Calculated properties

* Mn<sub>5</sub>SSe<sub>3</sub>Te [R3m, No. 160]: r2SCAN+rVV10 (remark: not the ground state) net magnetic moment 2.50 μB per atom
* CoMnNiPt [Pmmm, No. 47], +1.5% biaxial strain in the (001) plane: optB86b-vdW net magnetic moment 1.13 μB per atom
* FeIr5 [Cmmm], +2.4% uniaxial strain along [100], other dimensions held: v2-sregTM net magnetic moment 0.00 μB per atom
* Ba2CrNbSO5 [I4mm]: DFT (LDA) (remark: not the ground state) net magnetic moment 0.30 μB per atom
* GaNi<sub>6</sub>Si [P4/mmm, No. 123]: HISS net magnetic moment 0.38 μB per atom
* Mn<sub>2</sub>Mo [I4/mmm, No. 139]: WC (remark: doubtful) net magnetic moment 1.35 μB per atom
* CrN [P-62m, No. 189]: DFT-r2SCAN net magnetic moment 0.62 μB per atom
* NiCuAl2 [P4/mmm], on the lattice of NiPtAl2: DFT-PBEsol net magnetic moment 0.00 μB per atom